Simulation summary

We ran r2SCAN on CuLi5SbAs [Pmma] and found that its enthalpy of formation is -0.64 eV atom⁻¹.